DFT-HSE06 predicts that MgZrO3 (R3c, No. 161) has an enthalpy of formation of -3.29 eV/atom.